DFT results

a-InGaZnO4 model prepared by cooling at 3 K/ps, 9 non-hydroxyl O atoms (those within 4 Å of the defect) at interstitial H (charge +1; as a hydroxyl; nearest metals Zn at 2.4 Å, Zn at 2.4 Å, In at 2.6 Å, Zn at 2.7 Å and In at 2.9 Å)
functional: r2SCAN
remark: not checked against measurements; a learned potential made the glass; without the cell's charged background, about 0.2 eV higher per unit of positive charge
mean initial-state ΔE_B(O 1s) relative to the same atoms with no defect: 0.06 eV